First-principles data

WC gives Rb2Au2SeS3 [Amm2] an energy of mixing from RbAuS2 and RbAuSe2 in the P4/mbm structure of 2.893 meV/atom.